{"formula": "W2Ta2S5Te3", "sg": "P3m1", "xc": "vdW-DF-cx", "density of states within about 0.4 eV of the Fermi energy [states/eV per atom]": 0.455}
{"formula": "MoMnAs", "sg": "P-43m", "case": "+1.5% uniaxial strain along [110]", "xc": "r2SCAN+SOC", "density of states within about 0.4 eV of the Fermi energy [states/eV per atom]": 0.403}